CdIn2GeAs4 (I-42m, No. 121), germanium vacancy / r2SCAN+rVV10 with HSE06 band edges / (0/+2) thermodynamic transition level above the valence band edge 0.08 eV / (0/+2) thermodynamic transition level below the conduction band edge 0.39 eV
HgBeS2 (I-42d, No. 122), sulfur-on-mercury antisite / r2SCAN with HSE06 band edges / (-2/-1) thermodynamic transition level above the valence band edge 2.01 eV / (-2/-1) thermodynamic transition level below the conduction band edge 0.48 eV
Ca5SeS4 (C2/m), Se vacancy / r2SCAN with HSE06 band edges (remark: further charges may be stable) / (+1/+2) thermodynamic transition level above the valence band edge 1.58 eV / (+1/+2) thermodynamic transition level below the conduction band edge 1.66 eV / (0/+1) thermodynamic transition level above the valence band edge 2.67 eV / (0/+1) thermodynamic transition level below the conduction band edge 0.56 eV
YP5O14 (C2/c), F on O's site, site 8f at 0.08 0.07 0.09 / DD-RSH-CAM / (-1/+1) thermodynamic transition level above the valence band edge 6.56 eV / (-1/+1) thermodynamic transition level below the conduction band edge 3.79 eV